{"formula": "orthorhombic Sc6Ag5Sn", "sg": "Immm, No. 71", "case": "(001) slab, 7.2 Å film", "xc": "r²SCAN", "average distance from each atom to its closest neighbor [Å]": 2.908, "geometric slab thickness excluding atomic radii [Å]": 4.935, "shortest interatomic distance d_min [Å]": 2.818}
{"formula": "tetragonal Ti5Pt4Pd", "sg": "P4/mmm, No. 123", "xc": "vdW-DF2", "remark": "doubtful: it includes the strain energy of another functional's geometry", "enthalpy of formation [eV per atom]": -0.7}